DFT results

InNi3Mg2(11-20) surface (space group P63/mmc), 7.6-Å-thick slab | PBEsol | near-Fermi-level density of states (DOS, window half-width ≈ 0.2 eV): 0.662 states/eV per atom